Computed values

## gas-phase dissociative ionization of PH₂[N(SiMe3)2] by electron impact into PH₂⁺, neutral N(SiMe3)2 and 2 electrons, hmds: bis(trimethylsilyl)amido
B2GP-PLYP-D3(BJ)//ωB97X-D3(BJ) results
remark: not checked against measurements
reaction threshold energy from thermochemistry at 0 K: 13.21 eV

## gas-phase dissociative ionization e⁻ + Fe(acac)3 → Fe(acac)2 + acac⁺ (rearranged) + 2 e⁻, acac: acetylacetonato
r2SCAN-D4//ωB97X-D3(BJ) results
remark: not checked against measurements
reaction threshold energy from thermochemistry at 0 K: 10.88 eV

## electron-impact fragmentation of Cr(C₂H₄)(CO)₄ gas into the anion Cr(C₂H₄)(CO)₃⁻ and the cation CO⁺
B2GP-PLYP-D3(BJ)//ωB97X-D3(BJ) results
remark: not checked against measurements; the double hybrid and the other functionals disagree; spin-contaminated
reaction threshold energy from thermochemistry at 0 K: 15.20 eV

## gas-phase dissociative ionization e⁻ + Ir(iPr-amd)(C2H4) → Ir(C2H4)⁺ + iPr-amd + 2 e⁻, iPr-amd: N,N'-diisopropylacetamidinato
B2GP-PLYP-D3(BJ)//ωB97X-D3(BJ) results
remark: not checked against measurements
reaction threshold energy from thermochemistry at 0 K: 11.62 eV

## gas-phase dissociative ionization e⁻ + Y(NMe2)2(OH) → Y(NMe2)(OH) + NMe2⁺ (rearranged) + 2 e⁻
r2SCAN-D4//ωB97X-D3(BJ) results
remark: not checked against measurements
reaction threshold energy from thermochemistry at 0 K: 9.24 eV

## gas-phase ion-pair formation e⁻ + MoO2H(iPr-amd) → MoO2H⁻ + iPr-amd⁺ (rearranged) + e⁻, iPr-amd: N,N'-diisopropylacetamidinato
B2GP-PLYP-D3(BJ)//ωB97X-D3(BJ) results
remark: not checked against measurements
reaction threshold energy from thermochemistry at 0 K: 8.32 eV

## the gas-phase dissociative ionization e⁻ + SeMe(tBu) → Se(tBu) + CH3⁺ + 2 e⁻
r2SCAN-D4//ωB97X-D3(BJ) results
remark: not checked against measurements
reaction threshold energy from thermochemistry at 0 K: 12.62 eV

## gas-phase dissociative ionization e⁻ + MoCp(NO) → MoCp⁺ + NO + 2 e⁻
CCSD(T)//ωB97X-D3(BJ) results
remark: not checked against measurements; some of this molecule's thresholds have a large triples correction; a ground state's spin is unsure
reaction threshold energy from thermochemistry at 0 K: 9.34 eV

## gas-phase dissociative ionization e⁻ + NbCl5(SMe2) → NbCl4(SMe2)⁺ + Cl + 2 e⁻
PBE0-D3(BJ)//ωB97X-D3(BJ) results
remark: not checked against measurements
reaction threshold energy from thermochemistry at 0 K: 10.06 eV

## the gas-phase ion-pair formation e⁻ + MgCp(tBu) → MgCp⁻ + tBu⁺ + e⁻
r2SCAN-D4//ωB97X-D3(BJ) results
remark: not checked against measurements
reaction threshold energy from thermochemistry at 0 K: 7.79 eV

## the gas-phase dissociative electron attachment e⁻ + SeH(NEt2) → Se(NEt2)⁻ + H
B2GP-PLYP-D3(BJ)//ωB97X-D3(BJ) results
remark: not checked against measurements
reaction threshold energy from thermochemistry at 0 K: 1.17 eV

## gas-phase dissociative electron attachment e⁻ + NiCl2(tmeda) → NiCl(tmeda) + Cl⁻, tmeda: tetramethylethylenediamine
B2GP-PLYP-D3(BJ)//ωB97X-D3(BJ) results
remark: not checked against measurements
reaction threshold energy from thermochemistry at 0 K: -0.35 eV